DFT results

orthorhombic ruthenium diboride(110) surface, 9.7 Å thick film | r²SCAN | mean distance to the nearest neighbour 1.895 Å | distance between the film's outermost nuclei 7.997 Å | shortest distance between two atoms 1.730 Å